Calculated properties

At the rev-vdW-DF2 level, SiMe3(NHSiMe3) adsorbed on bare TiN(111), ending in Ti (coverage 0.68 per nm², intact) (remark: at best metastable, as a reacted form is lower in r2SCAN+rVV10) shows a shortest bond from adsorbate N to surface Ti of 2.41 Å.